First-principles data

MEAM (force field) predicts that orthorhombic CoFe (Cmmm, no. 65) has an energy relative to the CuPt-type phase of 30.22 meV per atom.
PBEsol gives tetragonal TaCu (P4/nmm, no. 129) (remark: doubtful: it includes the strain energy of another functional's geometry) an energy relative to the CuPt-type phase of -133.3 meV per atom.
r2SCAN+rVV10 gives cubic TiMg (Pm-3m, no. 221) (remark: doubtful: it includes the strain energy of another functional's geometry) an energy relative to the CuPt-type phase of 49.87 meV per atom.
PET-OMAD-S (machine-learned potential) gives cubic AuAg (Pm-3m, no. 221) an energy relative to the CuPt-type phase of 44.09 meV per atom.
EAM (force field) predicts that tetrataenite (NiFe) has an energy relative to the CuPt-type phase of -167.2 meV per atom.
PBEsol gives B2 TiCu (Pm-3m, no. 221) (P4/mmm before relaxation) (remark: doubtful: it includes the strain energy of another functional's geometry) an energy relative to the CuPt-type phase of -143.8 meV per atom.
MACE-MPA-0 (machine-learned potential) gives cubic RuCo (Pm-3m, no. 221) an energy relative to the CuPt-type phase of 128.8 meV per atom.
PET-OMat-S (machine-learned potential) gives hexagonal HfZr (P-6m2, no. 187) an energy relative to the CuPt-type phase of -57.27 meV per atom.
PBE predicts that NiCu (Cmmm) (remark: doubtful: it includes the strain energy of another functional's geometry) has an energy relative to the CuPt-type phase of 50.50 meV per atom.
rSCAN predicts that cubic CuPt (Pm-3m, no. 221) (remark: doubtful: it includes the strain energy of another functional's geometry) has an energy relative to the CuPt-type phase of 52.49 meV per atom.
revPBE gives L10 NiPt (P4/mmm) (remark: doubtful: it includes the strain energy of another functional's geometry) an energy relative to the CuPt-type phase of -35.74 meV per atom.
PBEsol predicts that hexagonal titanium aluminide (TiAl) (P-6m2, no. 187) (remark: doubtful: it includes the strain energy of another functional's geometry) has an energy relative to the CuPt-type phase of -62.10 meV per atom.
MACE-MPA-0 (machine-learned potential) predicts that tetragonal TiIn (P4/mmm, no. 123) has an energy relative to the CuPt-type phase of -153.7 meV per atom.